Simulation summary

ωB97M-V//ωB97X-D3(BJ) gives the dissociation of gas-phase OsOCl⁺ into OsCl⁺ and O (remark: not checked against measurements; a ground state's spin is unsure) a ΔE of dissociation at 0 K of 5.04 eV.
ωB97M-V//ωB97X-D3(BJ) gives the gas-phase dissociation LaO(OH)⁺ → LaO + OH⁺ (remark: not checked against measurements) a ΔE of dissociation at 0 K of 9.74 eV.
ωB97M-V//ωB97X-D3(BJ) predicts that the gas-phase dissociation ZnMe(tBu)⁺ → Zn(tBu) + CH3⁺ (remark: not checked against measurements) has a ΔE of dissociation at 0 K of 4.98 eV.
ωB97M-V//ωB97X-D3(BJ) gives the gas-phase dissociation Rh(OAc)2⁺ → Rh(OAc)⁺ + OAc (remark: not checked against measurements; a ground state's spin is unsure) a ΔE of dissociation at 0 K of 3.28 eV.